Computed values

| formula | functional | remark | ΔE_min (ref. adatom on pristine sheet) [eV] | E_TS for penetration vs. adatom on the pristine sheet [eV] |
|---|---|---|---|---|
| single In atom on unsupported 1H-phase WSe2 monolayer with one W atom removed | RPBE on r2SCAN+rVV10 geometries | the same calculation in r2SCAN+rVV10 missed its lab check | -2.35 | -1.04 |
| one Mn adatom on freestanding monolayer h-BN with a single V_B, in-plane lattice expanded by 2% biaxially | r2SCAN+rVV10 | this method missed its lab check | -8.01 | -7.54 |